{"formula": "H-decorated Fe_In defect in the near-interface region of a-Al2O3 on bixbyite In2O3(001)", "case": "3.7 Å into the bixbyite In2O3 from interface 1", "xc": "HSE06", "remark": "one site in one model; this method missed its lab check", "Fermi-contact term A_iso for Fe-57, atom of highest spin density, q = 0 [MHz]": -28.1}